Computed values

Crystal	Symmetry	Case	Method	Result
PbZrO<sub>4</sub>	P2<sub>1</sub>2<sub>1</sub>2, no. 18	-	DFT (r2SCAN)	mass density 7.84 g cm⁻³; E<sub>compound</sub> − E<sub>competing</sub> phases 34 meV per atom; E<sub>coh</sub> 5.60 eV atom⁻¹
Sc3GaN2	P63/mmc	-	DFT-LDA	K<sub>0</sub> 145 GPa
Zr<sub>2</sub>Al<sub>3</sub>C<sub>4</sub>	P6<sub>3</sub>/mmc, no. 194	-	r²SCAN, from the Fermi surface	mean plasma energy ħω_p 3.79 eV
HgCd2Te3	Cc	-	hybrid DFT (HSE06)	calculated energy gap 1.01 eV
Ba4Zn3Al	Pmm2	(001) surface	RPBE	DFT-RPBE adsorption energy E<sub>ads</sub> of N -0.56 eV
Mo3Zn3N	Fd-3m	(110) surface	DFT (PBEsol)	surface energy σ 2.31 J/m2
Ca<sub>4</sub>In<sub>6</sub>O<sub>13</sub>	Iba2, no. 45	-	hybrid DFT (HSE06)	net magnetization 0.00 Bohr magnetons per atom
MoSb<sub>2</sub>O<sub>4</sub>(TeO<sub>3</sub>)<sub>2</sub>	C2/c, no. 15	-	r²SCAN+rVV10	modulus of rigidity 14 GPa; Young's modulus 38 GPa